Fe$_{2}$Ge [Cmcm] was studied in r2SCAN (remark: the magnetic order is undecided), where its magnetic moment per atom equals 0.0 μB per atom.
Within r2SCAN+U, NiMnWO6 [P42nm] is found to have a magnetic moment per atom of 0.0 μB per atom.
Within r2SCAN, LiTiN$_{2}$ [R$\bar{3}$m] is found to have a magnetic moment per atom of 0.0 μB per atom.
Within r2SCAN+rVV10, Pb$_{4}$SBr$_{6}$ [Imm2] is found to have a magnetic moment per atom of 0.0 μB per atom.
Within r2SCAN+rVV10, AgPbCl3 [R3c] is found to have a magnetic moment per atom of 0.0 μB per atom.
Within r2SCAN, NbVBC [Cmcm] is found to have a magnetic moment per atom of 0.1 μB per atom.
CoI$_{6}$ [P$\bar{4}$2$_{1}$c] was studied in r2SCAN+U (remark: the magnetic order is undecided), where its magnetic moment per atom equals 0.0 μB per atom.
LiBeAlF$_{6}$ [P1] was studied in r2SCAN, where its magnetic moment per atom equals 0.0 μB per atom.
Within r2SCAN, Pd5In4 [P-3m1] is found to have a magnetic moment per atom of 0.0 μB per atom.
Within r2SCAN+rVV10, Ti$_{4}$NiBe [P4/mmm] is found to have a magnetic moment per atom of 0.0 μB per atom.
Within HSEsol, Na$_{4}$SI$_{2}$ [P$\bar{3}$m1] is found to have a magnetic moment per atom of 0.0 μB per atom.
ScIrSi [P$\bar{6}$2m] was studied in r2SCAN, where its magnetic moment per atom equals 0.0 μB per atom.
Within r2SCAN, Co$_{3}$Al [Fm$\bar{3}$m] is found to have a magnetic moment per atom of 1.2 μB per atom.
Within r2SCAN+rVV10, triclinic K$_{2}$Mo$_{4}$O$_{13}$ is found to have a magnetic moment per atom of 0.0 μB per atom.
Within r2SCAN, ScHfSi$_{2}$ [Amm2] is found to have a magnetic moment per atom of 0.0 μB per atom.
When FeVO3 (phase not stated) is measured, the saturation moment per atom is 0.03 μB (4.2 K, at 11 kG, weak net moment, vibrating coil magnetometer). FeVO$_{3}$ [R$\bar{3}$] was studied in r2SCAN+U, where its magnetic moment per atom equals 0.6 μB per atom.
LiSrTaO$_{4}$ [P4/nmm] was studied in r2SCAN, where its magnetic moment per atom equals 0.0 μB per atom.
LiAg$_{2}$AuCl$_{6}$ [P$\bar{1}$] was studied in r2SCAN+rVV10, where its magnetic moment per atom equals 0.0 μB per atom.
Rb$_{2}$AgCoCl$_{6}$ [C2/m] was studied in r2SCAN+U+rVV10 (remark: the magnetic order is undecided), where its magnetic moment per atom equals 0.0 μB per atom.
Ti$_{4}$SiSb$_{2}$ [I4/mcm] was studied in PBE, where its magnetic moment per atom equals 0.0 μB per atom.
K$_{6}$OSeI$_{2}$ [Fm$\bar{3}$m] was studied in r2SCAN, where its magnetic moment per atom equals 0.0 μB per atom.
Within r2SCAN, NaLa$_{5}$S$_{8}$ [I$\bar{4}$] is found to have a magnetic moment per atom of 0.0 μB per atom.
TiTeI [C2/m] was studied in HSE06, where its magnetic moment per atom equals 0.3 μB per atom.
NaMgBi [P4/nmm] was studied in r2SCAN+rVV10, where its magnetic moment per atom equals 0.0 μB per atom.
Within r2SCAN, CsKKr$_{4}$Te [P$\bar{6}$m2] is found to have a magnetic moment per atom of 0.0 μB per atom.
LiHoSiO$_{4}$ [Pnma] was studied in r2SCAN+rVV10 (remark: 4f moments left out), where its magnetic moment per atom equals 0.0 μB per atom.
TiV$_{2}$Ni$_{4}$Pt$_{3}$ [Cm] was studied in r2SCAN, where its magnetic moment per atom equals 0.0 μB per atom.
Within PBE, K$_{3}$SiF$_{7}$ [R$\bar{3}$] is found to have a magnetic moment per atom of 0.0 μB per atom.
Within r2SCAN, TaPtB [Cmcm] is found to have a magnetic moment per atom of 0.0 μB per atom.
MnO [P63/mmc] was studied in PBE+U, where its magnetic moment per atom equals 0.0 μB per atom.
PdPtI$_{4}$ [P2$_{1}$] was studied in HSE06+D3, where its magnetic moment per atom equals 0.0 μB per atom.
Within r2SCAN+U, NiFeF6 [C2/c] is found to have a magnetic moment per atom of 0.0 μB per atom.